interstitial N atom beneath the NiSi2(111) surface with Si termination, 5.9 N/nm² adlayer (3 per cell), weakest-bound atom placed in its most stable position 2.58 to 5.16 Å beneath the surface, all others adsorbed by BEEF-vdW on rescaled rev-vdW-DF2 geometries (remark: the same calculation in rev-vdW-DF2 missed its lab check on pure metals; the layer reconstructs the surface, and other reconstructions may be lower; a whole plane shifted sideways, so it may depend on the slab's size) => energy relative to N on the surface 1.39 eV
interstitial N atom beneath the ZrSi2(021) surface with Si termination, axes c < a < b, the most weakly bound atom of an adsorbed layer of 9.8 N atoms/nm² (6 per cell), with the others left on the surface, most stable site up to 2.58 Å deep by RPBE on rescaled rev-vdW-DF2 geometries (remark: the same calculation in rev-vdW-DF2 missed its lab check on pure metals; the layer reconstructs the surface, and other reconstructions may be lower; metastable, as a structure with one of the layer's atoms under the surface lies lower) => energy relative to N on the surface 0.24 eV